Simulation summary

[r2SCAN+D3(BJ)] SnMgO₂ [Pm]: calculated widest DOS gap near the Fermi level E_F = 1.727 eV, calculated HOMO-LUMO energy gap ΔE_HL = 1.727 eV
[PET-OMAD-S (machine-learned potential)] Cu4IBr3 [P-43m], neutral Br vacancy, 32-atom cell, from the pure elements: formation energy E_f = 1.9 eV
[DFT-PBE] anti-K2NiF4-type Ca₄P₂O, (100) surface plane, 9.0 Å slab: E_vac − E_CBM = 2.1 eV
[DFT-r2SCAN] NiSi [Pmmn], (001) surface, 9.4 Å film: work function Φ = 4.6 eV; vs experiment: NiSi (Pnma): work function 4.82 eV
[DFT (LDA)] Sb₃GaSe₄Te₂ [Cm]: bulk modulus = 41 GPa
[PET-MAD-S 1.6 (machine-learned potential)] ordered Mg₀.₅Zn₀.₅O [P3m1], (112̄0) surface plane, 6.6 Å slab: surface energy γ = 1.3 J/m2
[DFT-PBE] In₂GeSiO₇ [Cm], neutral interstitial O (Oᵢ), 33-atom supercell, referenced to the pure elements (remark: doubtful: it includes the strain energy of another functional's geometry): formation energy E_f = 2.0 eV
[SevenNet-l3i5 (machine-learned potential)] SnIn [C2/m], (010) surface plane, 6.6 Å slab: surface energy γ = 0.2 J/m2
[PET-OMAD-S (machine-learned potential)] TiMoN2 [P-6m2], (11-20) surface, 8.6 Å film: surface energy γ = 2.3 J/m2
[DFT-r2SCAN] InZr₂C [P6₃/mmc], (0001) biaxial strain ε_∥ = -3%, ordered-cell indexing: mean density of states in a window of roughly ±0.4 eV centred on E_F = 0.334 states/eV per atom
[DFT-PBE] Al₂In₂ScYN₆ [P3m1]: calculated widest DOS gap near the Fermi level E_F = 1.485 eV, calculated HOMO-LUMO energy gap ΔE_HL = 1.485 eV
[DFT-PBEsol] Al₃ScO₆ [P3̄m1], (101̄0) surface plane, 10.9 Å slab (remark: doubtful: it includes the strain energy of another functional's geometry): surface energy γ = 1.4 J/m2
[HSE06@PBE] Cd₄S₂TeSe [Pm]: calculated band gap = 1.1 eV
[rev-vdW-DF2] 3R-WS2 [R3m], sheet, 4 layers (remark: doubtful): E_vac − E_CBM = 4.1 eV
[PET-OMat-S (machine-learned potential)] Ni₃IrGe₂Si₂ [Pm]: mean atomic volume = 14 Å³/atom
[PBE0@PBE] GeSi2N4 [P21/m], (010) surface, 4.4 Å film: ionization energy = 7.2 eV